GGA-PBEsol run on LiAgCl2 (I-42d, no. 122), selenium atom occupying a chlorine lattice site, 1/16 substitution finished: total magnetization of the cell = 1 Bohr magnetons, highest spin moment of any atom = 0.257 Bohr magnetons